Computed values

## Al2Co5Ni (I4/mmm)
optB88-vdW results
remark: doubtful: it includes the strain energy of another functional's geometry
mixing enthalpy with respect to Pm-3m Ni3Al and Pm-3m Co3Al: 0.207 meV atom⁻¹